## bare Ta(110), ordered monolayer of the thiol C4H10S (R-SH → RS* + ½ H2, R = butyl)
rev-vdW-DF2 results
remark: not checked against measurements; a small difference, which magnifies errors
ΔE per added molecule (3.72 → 4.35 molecules/nm², ΔE < 0 favorable): -2.7 eV
ΔE per added molecule (4.35 → 5.21 molecules/nm², ΔE < 0 favorable): -2.0 eV

## gas-phase reaction NbF5 → NbF4 + F
a collision-limit estimate on PBE0-D3(BJ) results
remark: not checked against measurements
log10 of an upper bound on the high-pressure rate constant in s⁻¹ at 200 °C: -37.7
log10 of an upper bound on the high-pressure rate constant in s⁻¹ at 300 °C: -28.0
log10 of an upper bound on the high-pressure rate constant in s⁻¹ at 400 °C: -21.2

## isolated Ir atom on defective free-standing ML GaS (one V_S, upper face), adsorption minimum, atom coming from beneath the sheet
r2SCAN+rVV10 results
QTAIM charge of Ir: 0.12 e
Hirshfeld-partitioned spin magnetization on Ir: 0.79 μ_B
total spin magnetic moment: 1 μ_B
r_min(Ir–S): 2.32 Å

## tetragonal (P42/nmc) Hf0.5Zr0.5O2 with V on 6.25% of the cation sites and N on 3.12% of the anion sites, stress-free, one quasi-random Hf15Zr15V2O62N2 cell
HSE06 hybrid DFT results
remark: the same calculation in r2SCAN+rVV10 missed its lab check; the tetragonal cell is distorted, and is tetragonal only on average; the cell is held, and may deform if free
orientationally averaged static dielectric constant, clamped cell: 47.7
smallest principal static relative permittivity, strain-clamped: 20.0
intermediate principal static dielectric constant at constant strain: 54.6
largest eigenvalue of the static dielectric tensor at fixed strain: 68.6

## single Au adatom on θ-TaN(0001), with a full layer of NH in the places of the next N
rev-vdW-DF2 results
remark: the same calculation in r2SCAN+rVV10 missed its lab check on barriers; an idealized termination
surface migration energy by the hopping mechanism, easiest direction: 0.015 eV

## amorphous mixed oxide of indium, gallium and zinc in the atomic proportions 5:1:6, In atom (neighbours O at 2.05, 2.08, 2.12, 2.25 and 2.47 Å; nearest metal Zn at 2.94 Å; 6.4 Å from the defect) at an O vacancy holding one H (charge 0; as H on metal; the missing O was bonded to 3 In and 1 Zn; nearest metals Zn at 1.9 Å, In at 2.5 Å, Zn at 2.6 Å, In at 2.6 Å and In at 2.8 Å)
r2SCAN meta-GGA results
remark: not checked against measurements; a learned potential made the glass; the structure isn't a minimum in HSE06; it may ionize in a larger cell; this method's Ga and In couplings were 30 to 70% too small in two measured radicals; the isotropic part lacks core polarization; this form is never the stable one in HSE06
¹¹⁵In isotropic hyperfine coupling constant: 141 MHz
smallest-magnitude principal value of the ¹¹⁵In hyperfine tensor: 140 MHz
principal hyperfine parameter Aii of ¹¹⁵In (second largest in magnitude): 141 MHz
largest-magnitude principal value of the ¹¹⁵In hyperfine tensor: 143 MHz

## N at the Σ5 (210)[001] symmetric tilt grain boundary in fcc Ir, 1.21 solute atoms per nm²
r2SCAN meta-GGA results
remark: this method missed its lab check
segregation energy at the most stable site, relative to the most stable site in bulk Ir (negative = bound): -1.22 eV

## elementary step Ti(NH)I* + H* → Ti(NH)* + HI* on N/Ti-terminated TiN(100)
r2SCAN+rVV10//rev-vdW-DF2 results
remark: the same calculation in rev-vdW-DF2 missed its lab check; no saddle, and the path may rise further; the top lies below the separated reactants or products
activation energy along the proposed path, from separately adsorbed reactants: 2.68 eV

## CF3CFCF⁻ formation by electron attachment to gas-phase C3F6 with loss of a neutral fluorine atom, parent molecule: hexafluoropropene
ωB97M-V//ωB97X-D3(BJ) results
remark: not checked against measurements
thermochemical threshold at 0 K: 2.63 eV

## SiCl3N(CH3)2 adsorbed on Si-terminated IrSi(011) (axes b < a < c)
rev-vdW-DF2 results
remark: this method missed its lab check
Ead (negative = bound): -1.07 eV
formation energy relative to CH4(g), NH3(g), SiH4(g), HCl(g) and H2(g): -2.15 eV

## gadolinium- and gallium-doped Pca2_1 ZrO2 with the two dopants on 6.25% and 6.25% of the cation sites respectively and 3.12% of the O sites vacant for charge compensation, zero external stress, random alloy modelled by one Zr28Gd2Ga2O62 SQS
DFT (PBEsol) results
remark: not checked against measurements
unit-cell parameter a: 5.260 Å
lattice constant b: 5.063 Å
cell parameter c: 5.105 Å

## wurtzite ZnO (P63mc), Mg on Zn's site next to Si on Zn's site, charge +2, atom: Mg with 4 O at 1.94 to 2.06 Å, part of the defect
r2SCAN meta-GGA results
net Bader charge on Mg in the ground state: 1.67 e